{"formula": "an N vacancy with added F near the interface of Si3N4 on the polar faces of Al0.25Ga0.75N", "case": "1.4 Å into the Al0.25Ga0.75N from interface 1, the metal face, (0001), of Al0.25Ga0.75N against Si3N4", "xc": "HISS", "remark": "one site in one model; shallow levels aren't counted", "stable charge with the Fermi level at the VBM of Al0.25Ga0.75N [e]": 2, "stable charge with the Fermi level at the CBM of Al0.25Ga0.75N [e]": 0.00}